Ba-Pt-Zn compound Ba₂Pt₃Zn₆ (P6̄2m), (101̄0) slab, 13.5 Å thick film; HSE06 hybrid DFT; average DOS within approximately ±0.2 eV of the Fermi level: 0.353 states/eV per atom
tantalum oxide Ta₂O₅ (Cmmm), neutral potassium interstitial defect, 28-atom host supercell, chemical potentials taken from the elemental phases; r2SCAN meta-GGA; defect formation enthalpy ΔHf: -1.22 eV
Ba2ZnAl7 (P-4m2), neutral Ba vacancy, 40-atom cell, from the pure elements; r2SCAN+SOC (remark: doubtful: it includes the strain energy of another functional's geometry); defect formation enthalpy ΔHf: 3.56 eV
Ca-Ag-Al compound Ca₂Ag₄Al₅ (Fmmm), tin-on-aluminum substitution (site 3 of 3), substitution level 1/15; r2SCAN+rVV10; substitution energy: 0.19 eV
CsSnFBr₂ (P2₁/m); r2SCAN meta-GGA (remark: doubtful); hole effective mass mh* harmonically averaged over directions: 1.136 m0
titanium sulfide TiS (P6₃/mmc); MS-PBEl; average DOS within approximately ±0.4 eV of the Fermi level: 0.581 states/eV per atom
Sr-Ag-In compound SrAgIn₂ (Cmcm), neutral antisite indium on the silver sublattice, supercell of 32 atoms; r2SCAN meta-GGA; average DOS within approximately ±0.4 eV of the Fermi level: 0.344 states/eV per atom
Ba-Cu-Ga compound BaCuGa₂ (Cmcm), (001) slab, 10.6 Å thick film; DFT (PBEsol); E_vac − EF: 3.56 eV
Ti-Ta-Nb-Ru compound Ti₃Ta₂NbRu₆ (I4mm), neutral antisite tantalum on the titanium sublattice (site 2 of 3), 24-atom host supercell, chemical potentials taken from the elemental phases; MACE-MPA-0 (machine-learned potential); defect formation enthalpy ΔHf: 1.05 eV
CaCrO3 (Pnma), (001) surface, 10.5 Å film; r2SCAN+rVV10 (remark: not the ground state); E_vac − EF: 5.16 eV
CdHg₅SeTe₅ (P1), chlorine-on-tellurium substitution (site 1 of 5), substitution level 1/10; MACE-MPA-0+D3(BJ) (machine-learned potential); substitution energy: -0.65 eV
strontium iridium oxide SrIrO₄ (C2/c); DFT (PBEsol); ΔHf: -1.50 eV/atom
In₂STe₂ (Cm), neutral antisite sulfur on the tellurium sublattice, 35-atom host supercell, chemical potentials taken from the elemental phases; PET-OMat-S (machine-learned potential); defect formation enthalpy ΔHf: -0.27 eV
Pt2AuZn7 (P3m1); optB88-vdW; average DOS within approximately ±0.4 eV of the Fermi level: 0.303 states/eV per atom
In₅N₃P₂(112̄0) (R3m), 5.6 Å thick film; r2SCAN+D3(BJ)-ATM; electron affinity (EA): 4.52 eV
Ag3CuIn (Pnma); PET-OMAD-S (machine-learned potential) (remark: without LO-TO splitting); top zone-centre optical mode: 194 cm-1
CeCuOTe (P4/nmm); HSE06 hybrid DFT (remark: doubtful: it includes the strain energy of another functional's geometry); ΔHf: -2.19 eV/atom
Ga8As5Sb3 (Pmm2), neutral Sb vacancy (site 1 of 2), 32-atom cell; r2SCAN-L; calculated ε(lowest unoccupied) − ε(highest occupied): 0.000 eV
UO₂Br (Cmcm), nanosheet, 1 monolayer; r2SCAN+D3(BJ); magnetic moment per atom: 0.25 Bohr magnetons per atom
UCoGe (Pnma); MACE-MPA-0 (machine-learned potential); ΔHf: -0.36 eV/atom
CsGeBiBr₆(112̄0) (P312), 7.3 Å thick film; WC; valence band maximum below the vacuum level: 6.45 eV
sodium tungsten oxide Na₂WO₄ (I4₁/amd), tantalum-on-tungsten substitution, substitution level 1/4; DFT-LDA; calculated largest gap near EF: 4.712 eV; calculated ε(lowest unoccupied) − ε(highest occupied): 0.000 eV
Y-Rh-Bi compound YRhBi₂ (P4/nmm), neutral rhodium-site vacancy, supercell of 32 atoms; r2SCAN+SOC; average DOS within approximately ±0.4 eV of the Fermi level: 0.610 states/eV per atom
Cs-Cu-Bi compound Cs₅CuBi₂ (R3̄m), (112̄0) slab, 16.1 Å thick film; HISS+SOC; calculated Eg: 0.24 eV